rev-vdW-DF2 predicts that the reaction ZrCp2Cl2* + SiI3* → ZrCp2Cl* + SiClI3* on Si-terminated ZrSi2(021) (axes c < a < b) (remark: this method missed its lab check; close to its periodic image, so may depend on the cell's size; only an estimate, as no saddle converged; the top lies below the separated reactants or products) has a reaction barrier referenced to the separately adsorbed reactants of 0.59 eV.
RPBE//r2SCAN+rVV10 gives the reaction O-GaEt2* + OH → O-GaEt(CH2CH2)* + H2O (hydrogen abstraction by a radical; following O-H* + GaEt3 → O-GaEt2* + C2H6; the grafted Ga is bonded to one O and one OH of the surface) on α-cristobalite SiO2(101) surface with 4.9 single silanol groups/nm² (in-plane supercell area of 1.63 nm²) (remark: not checked against measurements) a ΔE_rxn (separated reactants → separated products) of -1.09 eV, a net energy change for adsorption plus surface reaction, starting from separated reactants and excluding product desorption of -1.40 eV and a desorption energy of the gas-phase product of 0.31 eV.